| compound | system | method | remark | switching barrier [meV per formula unit] | energy of the reversed state relative to the start, with the dopants left in place [meV per formula unit] | spontaneous polarization (half the charge switched along c) [μC/cm²] |
|---|---|---|---|---|---|---|
| HfO₂ (polar orthorhombic, No. 29) doped with Y and V on 6.25% and 6.25% of the cation sites respectively | fully relaxed, one Hf₂₈Y₂V₂O₆₄ SQS, uniform shift-across (SA) switching path through Pbcm, O passing through the cation planes | DFT-LDA | not checked against measurements | 127.3 | 4.6 | 71.5 |